- oxygen vacancy with incorporated hydrogen near the interface between amorphous ZrO₂ and the amorphous Al₂O₃ beneath it, 1.8 Å from interface 1 on the amorphous ZrO₂ side: r2SCAN (remark: one site in one model; a metastable level in HSE06; the passivant doesn't stay bonded at the defect; its depth differs with its charge; the same calculation in HSE06 missed its lab check) +3/+2 trap level above the valence band edge of amorphous ZrO₂ 3.44 eV, +2/+1 trap level above the valence band edge of amorphous ZrO₂ 0.94 eV